Simulation summary

Si-I, oxygen–tellurium defect pair (O_i–Te_Si), μ_tot(q = +2) = 0 μB, μ_tot(q = +1) = 1 μB by HISS (remark: this method missed its lab check) => (2+/+) CTL above the VBM 1.05 eV, (2+/+) CTL below the CBM 0.37 eV
reaction Hf(CH3NCH2)(N(CH3)2)2(Cp)* → Hf(N(CH3)2)2(Cp)* + CH3NCH2* on Si-terminated HfSi(210) (axes b < c < a) by harmonic transition-state theory on RPBE//rev-vdW-DF2 (remark: no saddle was found on the path) => log10 k_fwd (s⁻¹) at 200 °C 12.9, log10 k_fwd (s⁻¹) at 300 °C 13.1, log10 k_fwd (s⁻¹) at 400 °C 13.1, 300 °C reverse rate constant per site at unit coverages, log10(k/s⁻¹) 6.5
Ni2Si in Pnma, freestanding 1.75 nm (001) film, 30 atomic layers thick, terminated on each side by Ni 0.64 Å above the next Si plane before relaxation, current in the [100] direction at 300 K by RPBE on rescaled r2SCAN geometries (remark: not checked against measurements) => width-normalised Sharvin conductance GSh/W 10.6 G₀/nm, ballistic conductance per unit cross-sectional area 0.461 ×10¹⁵ S/m², (G_bal/A)/(G_bal/A)_bulk 0.700, σ/σ_bulk (same constant τ) 0.530
amorphous Ga-Zn mixed oxide with a molar Ga-to-Zn ratio of 5:1, Ga atom (neighbours O at 1.83, 1.84, 1.84 and 1.87 Å; nearest metal Ga at 2.86 Å; 2.46 Å from the defect) at an O vacancy (charge +2; the missing O was bonded to 3 Ga; nearest metals Ga at 2.2 Å, Ga at 2.4 Å, Ga at 2.5 Å, Ga at 2.5 Å and Ga at 2.8 Å) by LAK on r2SCAN geometries (remark: such values missed their lab check; a learned potential made the glass; includes a lasting rearrangement of the glass) => ⁷¹Ga quadrupolar coupling constant C_Q 10.5 MHz, electric-field-gradient (EFG) asymmetry η 0.30